amorphous SiO₂ with 4.1×10¹⁴ OH/cm², MoOF4 adsorbed, lateral cell area: 1.45 nm² by transition-state theory on HSE06-D3(BJ)//r²SCAN+rVV10 (remark: not checked against measurements; one patch of a glass that a learned potential made; the slab has a lower form) → k_B T² d ln k_des/dT for molecular desorption at 250 °C 0.89 eV, log10 of the molecular desorption rate constant in s⁻¹ at 150 °C 6.8, log10 of the molecular desorption rate constant in s⁻¹ at 250 °C 8.8, log10 of the molecular desorption rate constant in s⁻¹ at 350 °C 10.2, log10 of the molecular desorption rate constant in s⁻¹ at 450 °C 11.1
amorphous MoO₃ slab with a surface OH density of 4.1 per nm², modeling the native oxide on molybdenum, tricarbonyl(trimethylenemethane)ruthenium adsorbed on a full inhibitor layer of acetic acid (bound by AcOH + OH* → C2H3O2* + H2O; 4.1 per nm²), lateral cell area: 1.46 nm² by transition-state theory on r²SCAN+rVV10 (remark: not checked against measurements; a structure isn't fully relaxed; one patch of a glass that a learned potential made; the reference layer relaxed to a lower form; with estimated vibrations) → k_B T² d ln k_des/dT for molecular desorption at 250 °C 0.50 eV, log10 of the prefactor of molecular desorption in s⁻¹ at 250 °C 17.6, log10 of the molecular desorption rate constant in s⁻¹ at 150 °C 11.6, log10 of the molecular desorption rate constant in s⁻¹ at 250 °C 12.8
Cu₂O(100) with bridging OH at an areal density of 5.6/nm², standing in for copper's native oxide, HfCl4 adsorbed on a full inhibitor layer of ethanol (bound by EtOH + OH* → C2H5O* + H2O; 5.6 per nm²), less one molecule per cell,, lateral cell area: 1.43 nm² by transition-state theory on r²SCAN+rVV10 (remark: not checked against measurements; with estimated vibrations) → k_B T² d ln k_des/dT for molecular desorption at 250 °C 1.01 eV, log10 of the prefactor of molecular desorption in s⁻¹ at 250 °C 17.4, log10 of the molecular desorption rate constant in s⁻¹ at 150 °C 5.3, log10 of the molecular desorption rate constant in s⁻¹ at 250 °C 7.7, log10 of the molecular desorption rate constant in s⁻¹ at 350 °C 9.2
clean Ru(0001), HfCl4 adsorbed on a full inhibitor layer of bis(dimethylamino)dimethylsilane (bound by SiMe2(NMe2)2 → SiC6H17N2* + ½ H2; 1.9 per nm²), less one molecule per cell,, lateral cell area: 1.57 nm² by transition-state theory on rev-vdW-DF2//r²SCAN+rVV10 (remark: not checked against measurements; with estimated vibrations) → k_B T² d ln k_des/dT for molecular desorption at 250 °C 2.57 eV, log10 of the molecular desorption rate constant in s⁻¹ at 150 °C -13.1, log10 of the molecular desorption rate constant in s⁻¹ at 250 °C -7.2, log10 of the molecular desorption rate constant in s⁻¹ at 350 °C -3.2
amorphous Al₂O₃ with 7.2×10¹⁴ OH/cm², tricarbonyl(cycloheptatriene)molybdenum adsorbed, lateral cell area: 1.11 nm² by transition-state theory on optB88-vdW//r²SCAN+rVV10 (remark: not checked against measurements; one patch of a glass that a learned potential made; the slab has a lower form) → k_B T² d ln k_des/dT for molecular desorption at 250 °C 1.15 eV, log10 of the molecular desorption rate constant in s⁻¹ at 150 °C 5.1, log10 of the molecular desorption rate constant in s⁻¹ at 250 °C 7.8, log10 of the molecular desorption rate constant in s⁻¹ at 350 °C 9.6, log10 of the molecular desorption rate constant in s⁻¹ at 450 °C 10.8
clean W(110), Mo(CO)6 adsorbed on a full inhibitor layer of pyrrole (bound by pyrrole → C4H4N* + ½ H2; 4.7 per nm²), lateral cell area: 1.48 nm² by transition-state theory on r²SCAN+rVV10 (remark: not checked against measurements; with estimated vibrations) → k_B T² d ln k_des/dT for molecular desorption at 250 °C 0.57 eV, log10 of the prefactor of molecular desorption in s⁻¹ at 250 °C 16.4, log10 of the molecular desorption rate constant in s⁻¹ at 150 °C 9.6, log10 of the molecular desorption rate constant in s⁻¹ at 250 °C 10.9, log10 of the molecular desorption rate constant in s⁻¹ at 350 °C 11.8
bare NiAl(110), MoO2Cl2 adsorbed, 0.92 nm² cell by transition-state theory on optB88-vdW//r²SCAN+rVV10 (remark: not checked against measurements; a structure isn't fully relaxed) → k_B T² d ln k_des/dT for molecular desorption at 250 °C 2.42 eV, log10 of the molecular desorption rate constant in s⁻¹ at 150 °C -10.4, log10 of the molecular desorption rate constant in s⁻¹ at 250 °C -4.8, log10 of the molecular desorption rate constant in s⁻¹ at 350 °C -1.1, log10 of the molecular desorption rate constant in s⁻¹ at 450 °C 1.6
hydroxylated wurtzite ZnO(0001), with 5.6 bridging OH per nm², aniline adsorbed, 1.08 nm² cell by transition-state theory on optB88-vdW//r²SCAN+rVV10 (remark: not checked against measurements; includes a rearrangement of the surface; the polar slab has an unscreened field) → k_B T² d ln k_des/dT for molecular desorption at 250 °C 1.46 eV, log10 of the molecular desorption rate constant in s⁻¹ at 150 °C 1.0, log10 of the molecular desorption rate constant in s⁻¹ at 250 °C 4.4, log10 of the molecular desorption rate constant in s⁻¹ at 350 °C 6.6, log10 of the molecular desorption rate constant in s⁻¹ at 450 °C 8.2
a-Si₃N₄ surface bearing 4.3 NH₂ groups and 4.3 NH groups per nm², H2O adsorbed on a full inhibitor layer of hexafluoroacetylacetone (enol) (bound by Hhfac + NH2* → C5HO2F6* + NH3; 1.7 per nm²), lateral cell area: 1.16 nm² by transition-state theory on r²SCAN+rVV10 (remark: this method missed its lab check on layers' densities and losses; one patch of a glass that a learned potential made; the slab has a lower form) → k_B T² d ln k_des/dT for molecular desorption at 250 °C 0.26 eV, log10 of the prefactor of molecular desorption in s⁻¹ at 250 °C 15.1, log10 of the molecular desorption rate constant in s⁻¹ at 150 °C 12.0, log10 of the molecular desorption rate constant in s⁻¹ at 250 °C 12.6, log10 of the molecular desorption rate constant in s⁻¹ at 350 °C 13.0
hydroxylated ZrO₂(1̄11) in the monoclinic phase, with 4.5 bridging OH/nm², MoCl5 adsorbed on a full inhibitor layer of aniline (bound by aniline + OH* → C6H6N* + H2O; 2.3 per nm²), lateral cell area: 1.33 nm² by transition-state theory on r²SCAN+rVV10 (remark: not checked against measurements; with estimated vibrations) → k_B T² d ln k_des/dT for molecular desorption at 400 °C 2.06 eV, log10 of the prefactor of molecular desorption in s⁻¹ at 400 °C 17.2, log10 of the molecular desorption rate constant in s⁻¹ at 250 °C -2.6, log10 of the molecular desorption rate constant in s⁻¹ at 400 °C 1.8, log10 of the molecular desorption rate constant in s⁻¹ at 550 °C 4.6
amorphous HfO₂ with 6.7×10¹⁴ OH/cm², pyrrole adsorbed, lateral cell area: 1.19 nm² by transition-state theory on rev-vdW-DF2//r²SCAN+rVV10 (remark: not checked against measurements; one patch of a glass that a learned potential made) → k_B T² d ln k_des/dT for molecular desorption at 250 °C 0.59 eV, log10 of the molecular desorption rate constant in s⁻¹ at 150 °C 9.6, log10 of the molecular desorption rate constant in s⁻¹ at 250 °C 11.0, log10 of the molecular desorption rate constant in s⁻¹ at 350 °C 11.9, log10 of the molecular desorption rate constant in s⁻¹ at 450 °C 12.5
clean Cu(111), CF3C2H4SH adsorbed, lateral cell area: 0.88 nm² by transition-state theory on optB88-vdW//r²SCAN+rVV10 (remark: not checked against measurements) → k_B T² d ln k_des/dT for molecular desorption at 250 °C 0.74 eV, log10 of the molecular desorption rate constant in s⁻¹ at 150 °C 8.7, log10 of the molecular desorption rate constant in s⁻¹ at 250 °C 10.4, log10 of the molecular desorption rate constant in s⁻¹ at 350 °C 11.5, log10 of the molecular desorption rate constant in s⁻¹ at 450 °C 12.3
amorphous TiO₂ with 4.1×10¹⁴ OH/cm², butanal adsorbed, lateral cell area: 1.46 nm² by transition-state theory on HSE06-D3(BJ)//r²SCAN+rVV10 (remark: not checked against measurements; one patch of a glass that a learned potential made) → k_B T² d ln k_des/dT for molecular desorption at 250 °C 1.11 eV, log10 of the molecular desorption rate constant in s⁻¹ at 150 °C 4.5, log10 of the molecular desorption rate constant in s⁻¹ at 250 °C 7.1, log10 of the molecular desorption rate constant in s⁻¹ at 350 °C 8.8, log10 of the molecular desorption rate constant in s⁻¹ at 450 °C 10.0
pristine TiN(100), MoO2Cl2 adsorbed on a full inhibitor layer of bis(dimethylamino)dimethylsilane (bound by SiMe2(NMe2)2 → SiC4H12N* + C2H6N*; 1.1 per nm²), lateral cell area: 1.78 nm² by transition-state theory on optB88-vdW//r²SCAN+rVV10 (remark: not checked against measurements; with estimated vibrations) → k_B T² d ln k_des/dT for molecular desorption at 400 °C 3.59 eV, log10 of the molecular desorption rate constant in s⁻¹ at 250 °C -15.5, log10 of the molecular desorption rate constant in s⁻¹ at 400 °C -7.8, log10 of the molecular desorption rate constant in s⁻¹ at 550 °C -2.9
clean (001) surface of C54-TiSi₂, HfCl4 adsorbed on a full inhibitor layer of trimethoxy(propyl)silane (bound by Si(nPr)(OMe)3 → SiC5H13O2* + CH3O*; 1.3 per nm²), less one molecule per cell,, lateral cell area: 1.57 nm² by transition-state theory on optB88-vdW//r²SCAN+rVV10 (remark: not checked against measurements; the slab has a lower form; with estimated vibrations) → k_B T² d ln k_des/dT for molecular desorption at 250 °C 3.63 eV, log10 of the molecular desorption rate constant in s⁻¹ at 150 °C -25.6, log10 of the molecular desorption rate constant in s⁻¹ at 250 °C -17.3, log10 of the molecular desorption rate constant in s⁻¹ at 350 °C -11.7
amorphous Ta₂O₅ with 4.7×10¹⁴ OH/cm², MoO2Cl2 adsorbed, lateral cell area: 1.27 nm² by transition-state theory on HSE06-D3(BJ)//r²SCAN+rVV10 (remark: not checked against measurements; includes a surface proton's move; one patch of a glass that a learned potential made; the slab has a lower form) → k_B T² d ln k_des/dT for molecular desorption at 250 °C 1.86 eV, log10 of the molecular desorption rate constant in s⁻¹ at 150 °C -3.4, log10 of the molecular desorption rate constant in s⁻¹ at 250 °C 0.8, log10 of the molecular desorption rate constant in s⁻¹ at 350 °C 3.7, log10 of the molecular desorption rate constant in s⁻¹ at 450 °C 5.7
NH₂/NH₃-terminated AlN(0001), with NH₂ on 3/4 and NH₃ on 1/4 of the topmost Al atoms, Hf(NO3)4 adsorbed, lateral cell area: 1.00 nm² by transition-state theory on optB88-vdW//r²SCAN+rVV10 (remark: not checked against measurements; the adsorbed molecule has a nearly broken bond; the polar slab has an unscreened field) → k_B T² d ln k_des/dT for molecular desorption at 250 °C 0.76 eV, log10 of the molecular desorption rate constant in s⁻¹ at 150 °C 10.8, log10 of the molecular desorption rate constant in s⁻¹ at 250 °C 12.5
bare Mo(110), N,N-dimethylaniline adsorbed, 1.12 nm² cell by transition-state theory on optB88-vdW//r²SCAN+rVV10 (remark: not checked against measurements) → k_B T² d ln k_des/dT for molecular desorption at 250 °C 3.06 eV, log10 of the molecular desorption rate constant in s⁻¹ at 150 °C -16.3, log10 of the molecular desorption rate constant in s⁻¹ at 250 °C -9.3, log10 of the molecular desorption rate constant in s⁻¹ at 350 °C -4.6, log10 of the molecular desorption rate constant in s⁻¹ at 450 °C -1.2
adsorbate-free (010) face of NiSi (Miller indices referred to the Pnma cell with b shortest), tricarbonyl(trimethylenemethane)ruthenium adsorbed on a full inhibitor layer of aniline (bound by aniline → C6H6N* + H*; 2.7 per nm²), less one molecule per cell,, lateral cell area: 1.13 nm² by transition-state theory on r²SCAN+rVV10 (remark: not checked against measurements; the slab has a lower form; with estimated vibrations) → k_B T² d ln k_des/dT for molecular desorption at 250 °C 0.75 eV, log10 of the prefactor of molecular desorption in s⁻¹ at 250 °C 17.6, log10 of the molecular desorption rate constant in s⁻¹ at 150 °C 8.6, log10 of the molecular desorption rate constant in s⁻¹ at 250 °C 10.3, log10 of the molecular desorption rate constant in s⁻¹ at 350 °C 11.5
amorphous WO₃ slab with a surface OH density of 4.1 per nm², modeling the native oxide on tungsten, HfCl4 adsorbed, lateral cell area: 1.46 nm² by transition-state theory on ωB97M-V//r²SCAN+rVV10 (remark: not checked against measurements; one patch of a glass that a learned potential made) → k_B T² d ln k_des/dT for molecular desorption at 250 °C 1.16 eV, log10 of the molecular desorption rate constant in s⁻¹ at 150 °C 3.5, log10 of the molecular desorption rate constant in s⁻¹ at 250 °C 6.1, log10 of the molecular desorption rate constant in s⁻¹ at 350 °C 7.9, log10 of the molecular desorption rate constant in s⁻¹ at 450 °C 9.2